compound & symmetry & functional & result \\
\hline
Ag2 O4 Sb1 & P4$_{1}$22, #91 & r2SCAN & atomic volume 14.1 Å³ per atom \\
Li1 Os1 Si1 Ta1 & F$\bar{4}$3m, #216 & r2SCAN & electron band mass 0.34 m0 \\
C$_{2}$H$_{8}$AuBrN$_{4}$S$_{2}$ & C2/c, #15 & r2SCAN+rVV10 & ΔE$_{f}$ -0.29 eV atom⁻¹ \\
N4 Np2 Sr1 & I4$_{1}$/amd, #141 & r2SCAN & m$_{n}$* parallel to the (001) plane 4.1 m0; electron mass parallel to the c-axis 2.8 m0 \\
CoHfF6 & R-3 & r2SCAN+U & elastic constant C$_{11}$ 37.9 GPa; elastic constant C$_{12}$ -21.0 GPa; elastic constant C$_{13}$ 12.1 GPa; elastic constant C$_{33}$ 60.3 GPa; elastic constant C$_{44}$ 33.9 GPa; elastic constant C$_{14}$ -17.2 GPa \\
C13H21Cl2Ir & P-1 & r2SCAN+rVV10 shifted to the HSE06 gap & refractive index at 589 nm for light polarized at 40° to a 1.76; refractive index at 589 nm in a direction 44° from the b axis 1.78; refractive index at 589 nm in a direction 46° from the b axis 1.88 \\
CaNiAu & Imma & r2SCAN & calculated band gap 0.00 eV \\
B2 Ga1 Ni8 & C2/m, #12 & r2SCAN & CIELAB lightness L* 81; CIELAB red-green coordinate a* 0.00; b* 6; CIELAB chroma C* 6 \\
Ag2 Au8 Ga1 & C2/m, #12 & r2SCAN & principal component of the electric field gradient at the silver site -0.75 ×10²¹ V/m²; electric field gradient asymmetry η at the silver nucleus 0.92; principal component of the electric field gradient at the gallium site -2.34 ×10²¹ V/m²; electric field gradient asymmetry η at the gallium nucleus 0.10; absolute value of eQV_zz/h at the gallium nucleus 9.69 MHz; highest nuclear quadrupole resonance frequency of gallium 4.85 MHz \\
K2 Mn1 O4 & Pnma, #62 & r2SCAN+U & electron effective mass along the b axis 2.9 m0; effective mass of electrons along the crystallographic a axis 5.0 m0; electron mass parallel to the c-axis 7.6 m0 \\
Nb1 Ru2 Y2 & Immm, #71 & r2SCAN & mean Bader charge on yttrium atoms 1.57 e; mean Bader charge on niobium atoms 0.31 e; mean Bader charge on ruthenium atoms -1.72 e \\
YNiPd & Imma & r2SCAN & NN Ni–Ni separation 2.56 angstrom; nearest-neighbour Ni–Pd distance 2.61 angstrom; nearest-neighbour Y–Ni distance 2.98 angstrom \\
F6 Fe1 In1 & R$\bar{3}$, #148 & r2SCAN+U & bulk modulus 23 GPa \\
Cu3 F12 Li4 Sr1 & Im$\bar{3}$, #204 & r2SCAN & total magnetic moment per atom 0.15 μB per atom \\
Bi2 Sr3 & I$\bar{4}$2d, #122 & r2SCAN+rVV10 & mean Bader charge on strontium atoms 1.35 e; mean Bader charge on bismuth atoms -2.03 e \\
Fe3Al & P4/mmm & r2SCAN & mean Bader charge on iron atoms -0.45 e; mean Bader charge on aluminum atoms 1.34 e \\